Computed values

LAK gives HfV2Al3In in Fmm2 (remark: doubtful: it includes the strain energy of another functional's geometry) an E_form of -0.24 eV/atom.
TM gives ZrRuBr6 in P31m (remark: doubtful: it includes the strain energy of another functional's geometry) an E_form of -1.19 eV/atom.
WC predicts that Cd2Mg2S3Se in Pmm2 has an E_form of -1.06 eV/atom.
SCAN predicts that Hf4N in Pm-3m has an E_form of -0.81 eV/atom.
PET-OMAD-S (machine-learned potential) gives Ga2Se2Te in Immm an E_form of -0.29 eV/atom.
WC gives Au2CdSnS3Se in Cm (remark: doubtful: it includes the strain energy of another functional's geometry) an E_form of -0.16 eV/atom.
DFT (LDA) gives YAuZn2Ga in I-4m2 an E_form of -0.51 eV/atom.
DFT-HSE06 predicts that LaCuSe2 in R-3m has an E_form of -1.44 eV/atom.